Calculations on Co on the Si sublattice at the (131) twin in C54 TiSi2 (1.37 solute atoms per nm², with a the shortest axis and c the longest) with LAK + Landauer transport (remark: the same calculation in r2SCAN missed its lab check on pure metals' clean boundaries; may not be converged) yield a solute contribution to the specific grain boundary resistance of 0.010 fΩ m², an ASR (area-specific resistance) of 1.92 fΩ m², a R̄ of 54.7 % and an area-normalised Landauer conductance, G/A of 0.2847 ×10¹⁵ S/m².
Calculations on the elementary step MoO2Cl2* → MoOCl2* + O* on tetragonal MoSi2(112) (Si termination) with CH3 pre-adsorbed at 6.5 per nm² (supercell area of 1.24 nm²) with r2SCAN+rVV10//rev-vdW-DF2 (remark: the same calculation in rev-vdW-DF2 missed its lab check on clean surfaces' barriers; the surface itself rearranges; the layer rearranges into a higher form than its reference, and a lower one may exist; it may split as it lands; the layer has a lower arrangement that the search missed; may include a further rebuilding of the surface) yield a forward activation barrier from the adsorbed reactant of 0.59 eV.
With DFT (PBEsol), we obtain for the band of the wag of NH2 bonded to Hf and Si (the 4th highest in wavenumber of 4 such; one mode per cell) at the reacting site after the step N-H* + HfBr4 → N-HfBr3* + HBr on β-Si3N4(0001) surface terminated with 6.0 NH2 and 6.0 NH per nm² (1.5 nm² surface cell) (remark: such values missed their lab check in r2SCAN+rVV10; the product may have lower forms; less sure, as it couples to atoms that were held) a ν̃_harm of 725 cm^-1.
Calculations on a Pt monomer at a close-packed step on Au(100) with DFT (PBEsol) (remark: the same calculation in r2SCAN+rVV10 missed its lab check on metal adatoms; the adatom is metastable, as it's lower once it enters or rearranges the surface) yield an E_ad at the lower side of the step edge (isolated-atom reference, negative = stable) of -5.346 eV.
Calculations on an O atom (bonded to 1 In and 3 Zn; 3.77 Å from the defect) at an O vacancy with one H 2.3 Å away (charge -1; as H on metal; the missing O was bonded to 1 In and 3 Zn; the metals nearest to the vacant site are In at 1.9 Å, Zn at 2.0 Å, Zn at 2.2 Å, Zn at 2.2 Å and In at 3.0 Å) in In-Zn-O in the amorphous phase (In:Zn at. ratio 1:1) with DFT (r2SCAN) (remark: not checked against measurements; a learned potential made the glass; it may ionize in a larger cell; metals trap two of the electrons, and in HSE06 such forms are almost never as stable as charge +1; without the cell's charged background, about 0.2 eV higher per unit of positive charge; with the core hole its sign may differ) yield an initial-state O 1s core-level shift (CLS) from the mean O binding energy in the defect-free film of -0.16 eV and a defect-induced initial-state shift in the O 1s binding energy of the same atom of 0.03 eV.
Calculations on a Mo atom (bonded to 2 O and 2 Cl, and to 2 Pt of the surface) of intact adsorbed MoO2Cl2 on bare (111)-oriented platinum surface (surface concentration Γ = 0.94 nm⁻²) with PBEsol ΔSCF on r2SCAN+rVV10 geometries (remark: not checked against measurements; partly dissociated, with a bond stretched by over 18%; less sure for a transition metal in a compound) yield a vacuum-referenced Mo 3d5/2 binding-energy shift (work function of the adsorbate-free surface added) vs. gas-phase MoO2Cl2 (Mo bonded to 2 O and 2 Cl) of -3.73 eV.
Calculations on an O atom (neighbours Ga at 1.90 Å (which has 4 O), Zn at 2.06 Å (4 O), In at 2.10 Å (4 O), In at 2.29 Å (5 O); 2.2 Å from the defect) at an O vacancy (charge +2; the missing O was bonded to 2 In, 1 Ga and 1 Zn; nearest metals In at 2.1 Å, Zn at 2.3 Å, Ga at 2.5 Å, In at 2.7 Å and In at 3.4 Å) in amorphous In-Ga-Zn oxide (In:Ga:Zn = 4:2:3) (1 eV broadening, energy scale calibrated to ZnO's measured peak) with r2SCAN with a full core hole (remark: such values missed their lab check; a learned potential made the glass) yield an O K-edge onset energy (σ = 0.25 Mb) of 532.04 eV, a centroid energy of the O K-edge absorption spectrum between 528 and 548 eV of 538.44 eV, a 1st peak energy in O K-XANES (of 4 peaks) of 534.0 eV, an energy of the 2nd of 4 maxima in the oxygen K-edge X-ray absorption spectrum of 536.7 eV, an O K-edge XANES peak position (peak 3 of 4) of 539.5 eV and a position of the 4th of 4 absorption peaks at the O K edge of 542.6 eV.
With RPBE//r2SCAN+rVV10, we obtain for the reaction Al* + 3 F* + 2 NH3(g) → Al vacancy + AlF(NH2)2(g) + 2 HF(g) at a top Al atom (originally bonded to 3 O and 3 F) on surface-fluorinated α-Al2O3(0001), 15.3 F nm⁻² (1.37 nm² supercell) (remark: r2SCAN+rVV10 missed its lab check on which materials etch) an energy of the overall reaction per atom removed of 4.31 eV.